## rutile tin(IV) oxide (#136), interstitial Mn (Mn_i), in the lowest form on its migration path
r2SCAN results
remark: not checked against measurements
relaxation volume (charge +3, Fermi level at the valence band top): 10.4 Å³
relaxation volume (charge +3, Fermi level at the conduction band bottom): 36.1 Å³

## alpha-Al2O3 (R-3c), Si on Al's site next to a vacancy of Al, in its lowest form at each charge
DD-r2SCAN results
remark: not checked against measurements
relaxation volume (charge 0): -0.2 Å³

## diamond cubic Si (Fd-3m), Al on Si's site next to B on Si's site, in its lowest form at each charge
DD-r2SCAN results
remark: the pair may not be bound
relaxation volume (charge -2, Fermi level at the valence band top): -12.8 Å³
relaxation volume (charge -2, Fermi level at the conduction band bottom): -7.3 Å³
slope of the formation energy with tensile biaxial strain in the (001) plane (charge -2, Fermi level at the valence band top): 100 meV/%
slope of the formation energy with tensile strain under uniaxial stress along [110] (charge -2, Fermi level at the valence band top, minimum over orientations): 44 meV/%
slope of the formation energy with tensile strain under uniaxial stress along [110] (charge -2, Fermi level at the valence band top, maximum over orientations): 50 meV/%

## orthorhombic nickel monosilicide (#62), Ni-site Sb (Sb_Ni)
PBEsol results
remark: not checked against measurements
relaxation volume: 17.0 Å³
slope of the formation energy with tensile biaxial strain in the (001) plane: -292 meV/%
slope of the formation energy with tensile strain under uniaxial stress along [100]: -32 meV/%

## ZrSiO4 (I41/amd), interstitial B, in the lowest form on its migration path
r2SCAN results
remark: not checked against measurements
relaxation volume (charge +3, Fermi level at the valence band top): 5.3 Å³
relaxation volume (charge +3, Fermi level at the conduction band bottom): 18.5 Å³

## α-quartz silicon(IV) oxide, O-P pair (O_i–P_Si), in its lowest form at each charge
r2SCAN results
remark: not checked against measurements
relaxation volume (charge 0): 6.7 Å³

## molybdenum (#229), S–vacancy complex, S next to 13 Mo
r2SCAN results
remark: rough, from a coarse k-mesh
relaxation volume: -3.2 Å³

## platinum (#225), interstitial F (F_i), most stable site, F next to 4 Pt
r2SCAN results
remark: run without spin, though r2SCAN would give the crystal moments; rough, from a coarse k-mesh
relaxation volume: 16.6 Å³

## wurtzite AlN (P63mc), interstitial Mo, in the lowest form on its migration path
HSE06 results
remark: not checked against measurements
relaxation volume (charge +2, Fermi level at the valence band top): 15.1 Å³
relaxation volume (charge +2, Fermi level at the conduction band bottom): 29.1 Å³

## cubic diamond (carbon), interstitial Ag (Ag_i), in the lowest form on its migration path
PBEsol results
remark: the same calculation in r2SCAN missed its lab check
relaxation volume (charge +1, Fermi level at the valence band top): 23.6 Å³
relaxation volume (charge +1, Fermi level at the conduction band bottom): 24.4 Å³

## rutile GeO2 (P42/mnm), Mn on Ge's site, in its lowest form at each charge
DD-r2SCAN results
remark: not checked against measurements
relaxation volume (charge -1, Fermi level at the valence band top): 5.7 Å³
relaxation volume (charge -1, Fermi level at the conduction band bottom): -2.7 Å³

## RuAl (Pm-3m), Fe on Ru's site
r2SCAN results
relaxation volume (216-site supercell): 0.4 Å³
distance from the defect atom to the nearest Al atom: 2.67 Å
Bader charge of the Fe defect atom: -0.13 e
local magnetic moment of the Fe defect atom along the cell's: 2.79 μB